DFT (r2SCAN) run on trigonal ZnAlB [No. 164] finished: CIELAB lightness = 89, CIE 1976 a* coordinate = 1, b* = -3, metric chroma C*ab = 3
r2SCAN+U shifted to the HSE06 gap run on tetragonal AlVAsO₆ [No. 102] finished: long-wavelength limit of the optical refractive index n∞ = 2.15, ε∞ = 4.61, refractive index at 589 nm = 2.22, optical birefringence (λ → ∞) = 0.132, birefringence at 589 nm = 0.146, Abbe number Vd = 21
DFT (r2SCAN) run on cubic HfRhPdIn [No. 216] finished: 400–700 nm absorption cross section per volume of a sphere in water in the small-particle limit = 14 μm²/μm³, 700–1350 nm absorption cross section per volume of a sphere in water in the small-particle limit = 8.7 μm²/μm³
DFT (r2SCAN) run on monoclinic TlIF₄ [No. 15] finished: conduction-band effective mass 15° off the bc-plane normal = 0.78 m_0, electron effective mass along [010] = 1.0 m_0, effective mass of electrons at an angle of 15° to the crystallographic c axis = 2.1 m_0